{"formula": "AuMg2Pt9", "sg": "P4/mmm, no. 123", "xc": "HSE06", "ΔEf [eV per atom]": -0.45}
{"formula": "Al2InN4Sc", "sg": "P3m1, no. 156", "xc": "r2SCAN", "conduction-band effective mass [m_0]": 0.31}
{"formula": "CdZr4", "sg": "C2/m, no. 12", "xc": "PET-OMat-S (machine-learned potential)", "cell volume per atom [Å³ per atom]": 22.9}
{"formula": "AlAsGaP", "sg": "P3m1, no. 156", "case": "biaxial ε∥ = +1.5%, (0001) plane", "xc": "LDA (VWN)", "harmonic mean of the directional hole effective masses [m_0]": 0.174}